[r2SCAN] Ce₂OsRhAs₂O₂ (P-4m2): μ_0M_s = 0.16 T, Fermi-level spin polarization = 56 %
[r2SCAN] Ag₂TcO₂F₄ (C2/m): μ_0M_s = 0.092 T